Computed values

La2AgAu4Si3 (space group P-4m2, no. 115)
functional: DFT (r2SCAN)
formation energy from the elements: -0.62 eV/atom

Mg2Mn3O8 (space group R-3m, no. 166)
functional: r2SCAN+U
formation energy from the elements: -2.27 eV/atom

FeCo3 (space group Pmma, no. 51)
functional: DFT (r2SCAN)
formation energy from the elements: -0.08 eV/atom

KLiZnSe2 (space group I-4m2, no. 119)
functional: DFT (r2SCAN)
formation energy from the elements: -1.25 eV/atom

Ni5GeTe2 (space group I4/mmm, no. 139)
functional: r2SCAN+rVV10
formation energy from the elements: -0.26 eV/atom

Ba4As (space group Fdd2, no. 43)
functional: r2SCAN+rVV10
formation energy from the elements: -0.63 eV/atom

CaCuIn (space group Pnma, no. 62)
functional: DFT (r2SCAN)
formation energy from the elements: -0.37 eV/atom

Sr2CaNpN4 (space group Fmm2)
functional: DFT (r2SCAN)
formation energy from the elements: -1.23 eV/atom

Ag5Al2 (space group Immm)
functional: DFT (r2SCAN)
formation energy from the elements: -0.01 eV/atom

La2Fe4Co13 (space group R3m, no. 160)
functional: DFT (r2SCAN)
formation energy from the elements: -0.01 eV/atom

Sr4Ca4Co5Fe3O24 (space group P1)
functional: r2SCAN+U
formation energy from the elements: -2.01 eV/atom

HfRhZnAl (space group F-43m)
functional: DFT (r2SCAN)
formation energy from the elements: -0.66 eV/atom